DFT results

Compound	Space group	Case	Functional	Remark	ω_max(Γ) [cm⁻¹]
Rb₃AuI₂	Immm	-	SG4	without LO-TO splitting	78
RbCdIrBr₄Cl₂	C2	+3.6% biaxial strain in the (100) plane	r2SCAN	without LO-TO splitting	310
In₅GaAsPSb₄	Cm	-	BEEF-vdW	without LO-TO splitting	273
MgPt₆Al	P4/mmm	-	MACE-MPA-0 (machine-learned potential)	without LO-TO splitting	262
Ga₂AlB₂As₅	Cm	-	PBEsol	without LO-TO splitting	601
LiCdBiF₆	P3	-	SevenNet-0 (machine-learned potential)	without LO-TO splitting	407
CoNiAl₂	P4/mmm	on the lattice of CoNiZn2	SevenNet-0 (machine-learned potential)	doubtful: it relaxed to a cell whose proportions differ from the given one's by over 8%; without LO-TO splitting	275
Ta3Cu	P4/mmm	-	HSE06	without LO-TO splitting	177
RbNaSn₂Cl₆	R3	-	PET-MAD-S 1.6 (machine-learned potential)	without LO-TO splitting	270
AgHg2ScSe3S	Cm	-	PET-OMat-S+D3(BJ) (machine-learned potential)	without LO-TO splitting	338
MnCoNiCd	F4̄3m	-	HSE06	without LO-TO splitting	218
CrB-type zirconium monosilicide	-	-	HISS	without LO-TO splitting	414